Computed values

According to r2SCAN, from the Fermi surface, W2ReRh3 intermetallic [No. 13] has an average plasma frequency ω_p of 5.27 eV.

At the r2SCAN+rVV10 level, the Pt2SbP7F24(01-15) surface [No. 160] shows a specific surface energy of 0.14 J m-2.

At the r2SCAN meta-GGA level, the orthorhombic copper germanium selenide(010) surface shows a specific surface energy of 0.33 J m-2.

At the r2SCAN, against HSE06's band edges level, H(i) in Ga2Ge2O7 [No. 15] shows a donor ionization energy of 0.39 eV, a deepest defect level measured from the nearest band edge of 0.39 eV and a formation energy of interstitial H⁺ with the Fermi level at the valence band maximum (H2 gas reference) of -2.80 eV.

At the r2SCAN meta-GGA level, the (001) surface of LuNi [Pnma] (no spin) shows a workfunction of 3.23 eV.

According to HSE06 hybrid DFT, FeOsAl4 intermetallic [No. 141] has a calculated bandgap energy of 1.23 eV.

According to r2SCAN meta-GGA, TiOsIrGa intermetallic [No. 216] has a net magnetic moment μ of 0.00 μ_B/atom.

According to r2SCAN meta-GGA, Co2Pd3 [I4/mmm] has a mass density of 10.74 g/cc, a ΔE vs. competing phases of 35 meV atom⁻¹, a cohesive energy of the solid of 4.34 eV/atom and a density of states at the Fermi level of 0.80 per eV per atom.

At the r2SCAN meta-GGA level, Ca4Ta2O9 [P-3c1] shows a calculated smallest direct band-gap energy E_g,dir of 5.08 eV.

At the r2SCAN+rVV10 level, the (001) surface of AgIn3As2S2 [P-4m2] (remark: may be polar) shows a specific surface energy of 0.96 J m-2.

According to r2SCAN meta-GGA, the wurtzite aluminum antimonide(11-20) surface [No. 186] has a specific surface energy of 0.58 J m-2.

According to HSE06 hybrid DFT, lead sesquioxide [No. 148] has a calculated smallest direct band-gap energy E_g,dir of 3.07 eV.